First-principles data

ZrO$_2$ + 12.5 at.% Sc (cation basis), orthorhombic Pbca, antipolar, with 3.12% of O sites empty to balance the dopant charge, coherent with the (001) plane of the polar phase at -2% biaxial strain, in its own most stable orientation, one SQS supercell (Zr$_{28}$Sc$_4$O$_{62}$); r2SCAN+rVV10; V/N$_{cation}$: 33.37 Å3; average in-plane stress (positive = tensile, negative = compressive): -2.2 GPa
Ba-substituted m-phase Hf$_{0.5}$Zr$_{0.5}$O$_2$ (P21/c) with a Ba cation fraction of 6.25% and a compensating O-vacancy fraction of 3.12%, coherent with the (111) plane of the polar phase at 0% biaxial strain, in its own most stable orientation, one SQS supercell (Hf$_{15}$Zr$_{15}$Ba$_2$O$_{62}$); r2SCAN+rVV10; V/N$_{cation}$: 35.97 Å3; average in-plane stress (positive = tensile, negative = compressive): 2.7 GPa
Pca2₁ HfO$_2$ with 6.25% Sn on the cation sites, (001) film, -2% biaxial strain, Hf$_{30}$Sn$_2$O$_{64}$ SQS cell, homogeneous polarization switching with polar and spacer layers interchanged; r2SCAN+rVV10; transition-state cell volume normalized per cation site: 32.22 Å3; calculated E$_g$ (at the transition state): 4.61 eV
Ba,Ta-codoped polar orthorhombic Hf$_{0.5}$Zr$_{0.5}$O$_2$ (Pca2₁) with 6.25% Ba and 12.5% Ta on the cation sites, cell relaxed to zero stress, single Hf$_{13}$Zr$_{13}$Ta$_4$Ba$_2$O$_{64}$ SQS, all units switched together via the tetragonal structure; r2SCAN+rVV10; transition-state cell volume normalized per cation site: 34.48 Å3; calculated E$_g$ (at the transition state): 3.79 eV
HfO$_2$ (polar orthorhombic Pca2₁) doped with Be on 3.12% of the cation sublattice and charge-balanced by vacancies on 1.56% of O sites, (111) film, +2% biaxial strain, Hf$_{31}$BeO$_{63}$ SQS cell, homogeneous polarization switching with polar and spacer layers interchanged; r2SCAN+rVV10 (remark: another path to the same state is lower); transition-state cell volume normalized per cation site: 35.58 Å3; calculated E$_g$ (at the transition state): 4.35 eV
non-polar orthorhombic Hf$_{0.75}$Zr$_{0.25}$O$_2$ (space group Pbcn) doped with 3.12 cat.% Ba and charge-balanced by oxygen vacancies on 1.56% of oxygen sites, zero pressure, one Hf$_{23}$Zr$_8$BaO$_{63}$ SQS; r2SCAN+rVV10; V/N$_{cation}$: 36.52 Å3
polar orthorhombic (space group No. 29) ZrO$_2$ co-substituted with La (6.25% of cation sites) and Sc (6.25% of cation sites) plus compensating O-site vacancies (3.12% of O sites), no applied stress, one quasirandom Zr$_{28}$La$_2$Sc$_2$O$_{62}$ supercell, single-domain homogeneous reversal, Pbcm-mediated, O crossing from one side of the cation planes to the other; r2SCAN+rVV10 (remark: a more distorted form of the stress-free polar phase is lower); transition-state cell volume normalized per cation site: 33.86 Å3; calculated E$_g$ (at the transition state): 3.73 eV
Hf$_{0.5}$Zr$_{0.5}$O$_2$ (polar orthorhombic Pca2₁) doped with Be on 3.12% of the cation sublattice and charge-balanced by vacancies on 1.56% of O sites, (001) thin film, in-plane biaxial strain +2%, one Zr$_{16}$Hf$_{15}$BeO$_{63}$ quasirandom supercell, homogeneous ferroelectric switching along the Pbcm path in which O²⁻ penetrates the cation planes; r2SCAN+rVV10; transition-state cell volume normalized per cation site: 33.44 Å3; calculated E$_g$ (at the transition state): 3.72 eV
Hf$_{0.5}$Zr$_{0.5}$O$_2$ + 6.25 at.% Er (cation basis), orthorhombic Pbca, antipolar, with 1.56% of O sites empty to balance the dopant charge, coherent with the (001) plane of the polar phase at +2% biaxial strain, in its own most stable orientation, one SQS supercell (Hf$_{15}$Zr$_{15}$Er$_2$O$_{63}$); r2SCAN+rVV10; V/N$_{cation}$: 34.25 Å3; average in-plane stress (positive = tensile, negative = compressive): 6.8 GPa
ZrO$_2$ (polar orthorhombic Pca2₁) doped with La on 12.5% of the cation sublattice and charge-balanced by vacancies on 3.12% of O sites, coherent with the (001) plane of the polar phase at +2% biaxial strain, in its own most stable orientation, one SQS supercell (Zr$_{28}$La$_4$O$_{62}$); r2SCAN+rVV10 (remark: the best-oriented polar phase is strongly distorted); V/N$_{cation}$: 35.90 Å3; average in-plane stress (positive = tensile, negative = compressive): 4.2 GPa
HfO$_2$ (polar orthorhombic Pca2₁) doped with Gd on 6.25% of the cation sublattice and charge-balanced by vacancies on 1.56% of O sites, (001) film, -2% biaxial strain, Hf$_{30}$Gd$_2$O$_{63}$ SQS cell, homogeneous polarization switching with polar and spacer layers interchanged; r2SCAN+rVV10 (remark: 4f levels left out); transition-state cell volume normalized per cation site: 32.62 Å3; calculated E$_g$ (at the transition state): 4.16 eV
Hf$_{0.5}$Zr$_{0.5}$O$_2$ (polar orthorhombic Pca2₁) doped with Sr on 3.12% of the cation sublattice and charge-balanced by vacancies on 1.56% of O sites, film orientation (001), +1% biaxial strain, single quasi-random Zr$_{16}$Hf$_{15}$SrO$_{63}$ supercell, lowest unconstrained path located for switching 32 formula units; r2SCAN+rVV10; transition-state cell volume normalized per cation site: 34.49 Å3; calculated E$_g$ (at the transition state): 4.04 eV